First-principles data

SrCuSF (P4/nmm, No. 129) (uniaxial [001] strain of -2.4%) was studied in PBEsol, where its photon energy at which the absorption coefficient reaches 10 μm⁻¹ equals 2.807 eV, its reflectance at 589 nm equals 22.28 %, its refractive index at a wavelength of 589 nm equals 2.784, its k at 589 nm equals 0.106, its refractive index at a wavelength of 193 nm equals 2.418 and its k at 193 nm equals 0.857.
Within TM, MnFe2Ga3 (Cmmm, No. 65) is found to have a DOS near EF (about ±0.2 eV) of 0.576 states/eV per atom, a spin polarization P close to the Fermi level of -47.36 % and a largest on-site spin moment of 2.571 μ_B.
Rb2Pt3S4 (Fmmm, No. 69) was studied in HSE06@PBE, where its calculated Eg (direct) equals 2.555 eV.
Al4N3P (Cm, No. 8) was studied in MACE-MPA-0 (machine-learned potential), where its bulk modulus equals 147 GPa.
Within PBEsol, NaZrPO5 (C2/c) (remark: doubtful) is found to have a hole effective mass mh* harmonically averaged over directions of 0.862 m₀.
Sr4SbPBr2 (P2_1/m, No. 11) was studied in r2SCAN, where its V/N equals 34.8 Å³/atom.
Within AM05, MgPbS2 (Pmc2_1, No. 26) is found to have an E_form of -0.87 eV atom⁻¹.
Within DD-RSH-CAM, 2H-tungsten diselenide (under +2.25% shear between [1-100] and [11-20]) is found to have a median photon energy hν for optical transitions of 4.814 eV.
Within HISS, LiCuAg3Zn4 (Imm2, No. 44) (ε_biax = +1.5% in the (010) plane) is found to have a DOS near EF (about ±0.2 eV) of 0.216 states/eV per atom, a total energy per atom referenced to zero strain of 3.476 meV/atom and a mean in-plane stress σ∥ (positive = tensile) of 2.462 GPa.
AgMnTe2 (Cm) was studied in rMS-RPBEl (remark: doubtful: it includes the strain energy of another functional's geometry), where its E_form equals -0.21 eV atom⁻¹.
Within DD-r2SCANH, SrZrN2 (I-42d, No. 122) (external pressure of 6 GPa) is found to have a calculated bandgap energy of 3.67 eV.
MgAgScSe3 (Cm, No. 8) (in the MgAgGaSe3 lattice) was studied in HSE06, where its calculated Eg (direct) equals 2.753 eV.